Computed values

reaction Cu(hfac)(cod)* → Cu(cod)* + hfac* on Al-terminated θ-CuAl2(001) precovered with 3.8 CH3 per nm², 1.83 nm² cell, cod: 1,5-cyclooctadiene, hfac: hexafluoroacetylacetonate
functional: RPBE//rev-vdW-DF2
remark: the surface itself rearranges; the search may have missed a lower arrangement of the layer
E_TS relative to the gas-phase reactant: -0.21 eV

a-InGaO (In:Ga = 1:5), Ga atom (bonded to 4 O; 3.50 Å from the defect) at interstitial H (charge -1; as H on metal; nearest metals Ga at 1.7 Å, Ga at 1.8 Å, Ga at 2.7 Å, Ga at 3.2 Å and Ga at 3.2 Å)
functional: HSE06 on r2SCAN geometries
remark: such values missed their lab check; a learned potential made the glass; usually not the lowest form at this charge
C_Q(⁷¹Ga): 18.4 MHz

HfZrO₄ (#65), point defect Agᵢ
functional: r2SCAN with HSE06 band edges
remark: a further charge may be stable; a lower state may be missing; the carriers may be the host's own
most positive stable charge state: 3 e
q_min (lowest stable charge state): -1 e

bare W(110) surface, one impact of a neutral 5 eV Cl atom, normally incident, aimed 0.87 Å from a top-layer W atom and 0.84 Å from one 2.1 Å deep, substrate temperature 0 K, depths relative to the highest substrate atom, negative above it
functional: r2SCAN molecular dynamics
remark: the total energy wasn't well conserved; one trajectory, not a mean
potential energy change at 1.3 fs: -1.73 eV
potential energy change at 11.4 fs: -2.75 eV
potential energy change at 20.9 fs: -3.48 eV
potential energy change at 32.9 fs: 1.97 eV
potential energy change at 34.9 fs: 2.29 eV
potential energy change at 46.4 fs: -3.22 eV

Al₃Ti (#139), substrate-free layer, 1.37 nm thick, parallel to the (112) plane, D0₂₂ (tI8) structure, thickness 6 atomic layers
functional: PBEsol on rescaled r2SCAN geometries
remark: functionals differ widely on its moments
maximum atomic magnetic moment: 0.00 μB

W_Ti in TiSi(210) (Si/Ti-terminated, site depth 5.1 Å), axes b < c < a
functional: BEEF-vdW on rescaled rev-vdW-DF2 geometries
remark: the same calculation in rev-vdW-DF2 missed its lab check on pure metals
substitution energy E_sub (W on the Ti site, elemental solid reference states): 1.31 eV

F on N's site with added H near the interface of Si3N4 on the polar faces of GaN, 6.1 Å inside GaN from interface 1, Si₃N₄/GaN on the (0001) Ga face
functional: HISS
remark: one site in one model; shallow levels aren't counted
energetically favoured charge state with E_F at the top of the GaN valence band: 3 e
q (E_F at GaN CBM): 1 e

bare amorphous Al2O3, O atom (bonded to C) of intact adsorbed CO, coverage 0.90 per nm²
functional: r2SCAN ΔSCF on r2SCAN+rVV10 geometries
remark: one small patch, and a learned potential made the glass
ΔBE_initial(O 1s) vs. substrate peak: 4.24 eV

F/Si(100)-(2×1) with F-Si-Si-F dimers, etch step F(g) → F (on the site's own Si), with the surface's Si-Si parted (the first reaction of F• near the Si-Si dimer bond of (*Si)2(*SiF)SiF; biaxially strained by -2%), lateral cell size: 1.14 nm²
functional: HSE06-D3(BJ)//r2SCAN+rVV10
remark: this method missed its lab check on barriers; a barrierless path may exist; another bond may react more easily; semilocal DFT tends to lower or remove radicals' barriers; the etchant has already bound at the start; the saddle may be that of another motion
transition-state energy relative to the separated reactants: -2.69 eV

beta-Ga2O3 (C2/m), N on O's site next to a vacancy of Ga, on the Ga site with 4 O neighbours at a mean 1.84 Å and the O site with 3 Ga neighbours at a mean 1.87 Å, net spin 0 μB at charge -2 and 1 μB at charge -3
functional: HISS
remark: one charge is never the lowest (negative U); a lower electronic state was found; the pair isn't bound at some charges; one vibration describes it poorly; from an extrapolated curve; such values missed their lab check
S (q = -3, from the q = -2 geometry): 140

[Ag(C₂H₇NO)(OH)](aq), linear, singlet, ligand bound by 1 amine N, protonated at alcohol O; ligand, in any protonation state: ethanolamine
functional: ωB97M-V/SMD//B3LYP-D4 with 12 explicit outer waters
total intrinsic atomic orbital (IAO) charge on the outer waters: -0.19 e

hydrogenated amorphous silicon carbide (SiC:H) with 42% H (modelled as Si40C44H60), reaction Si-C + HCl → Si-Cl + H-C of one molecule with one Si-C bond, at one 1.89 Å bond picked for a low product, with the attacked Si bonded to 4 C, and the leaving C to 1 H and 3 Si at angles of 84°, 113° and 116° to the bond
functional: r2SCAN on r2SCAN+rVV10 geometries
remark: not checked against measurements; the glass is a bond-switching model
E(pre-reaction complex) − E(empty glass) − E(free molecule): 0.34 eV

non-crystalline In–Ga–Zn oxide with [In]:[Ga]:[Zn] = 1:3:6, O atom (bonded to 1 Ga and 2 Zn; 3.57 Å from the defect) at an O vacancy holding two H (charge +2; as one H on metal and a hydroxyl; the missing O was bonded to 2 Ga and 1 Zn; nearest metals Ga at 1.8 Å, Ga at 1.9 Å, Zn at 2.6 Å, Zn at 3.2 Å and Ga at 3.4 Å)
functional: r2SCAN
remark: not checked against measurements; a learned potential made the glass; without the cell's charged background, about 0.2 eV higher per unit of positive charge; with the core hole its sign may differ
O 1s BE shift (initial state only) vs. mean O BE of the defect-free film: 0.06 eV
O 1s binding energy shift without final-state effects, relative to the same atom in the absence of the defect: 0.24 eV

polar Pca2_1 Hf₀.₅Zr₀.₅O₂(111) slab between the (0001) faces of two ruthenium electrodes shorted together, 6 cation planes thick, ordered alloy, hcp Ru strained to fit the film, abrupt single-domain model, polarization counted from cubic fluorite, with Sr in place of all the outermost cations and 1 O removed for each outermost cation at its top interface, polarized toward the top interface, at the interface that the polarization points away from
functional: r2SCAN+rVV10
remark: not checked against measurements
interplanar distance from the film's interfacial cation layer to the nearest electrode plane: 2.90 Å
interface-plane rumpling on the electrode side: 0.15 Å
QTAIM charge per unit area on the closer half of the electrode: 1.39 e/nm²
average Bader charge of the film's outermost O atoms: -1.24 e
furthest extent of the film's oxygen beyond its last cation layer towards the electrode: 0.98 Å

α-cristobalite SiO₂(101) in reconstructed form, with surface NH₂, after adsorption of 2.5 HCl per nm², in-plane supercell area: 1.63 nm2
functional: r2SCAN+rVV10
remark: the surface is metastable, as it has a lower form
mean Bader charge per added hydrogen atom bonded to 1 N: 0.47 e
mean length of the H-N bonds formed by added H with N coordination number 1: 1.037 Å

an isolated pair of neutral Re and Os atoms, lowest electronic state found, the interaction energy over the bare nuclei's repulsion
functional: scalar-relativistic r2SCAN
remark: not checked against measurements; lacks spin-orbit coupling, which matters here
Coulomb screening function at an internuclear distance of 1.8 Å: -3.38e-05
Coulomb screening function at an internuclear distance of 2 Å: -8.9e-05